Calculations on AsS2 in C2/m with DSH yield a calculated direct gap Eg,dir of 2.304 eV.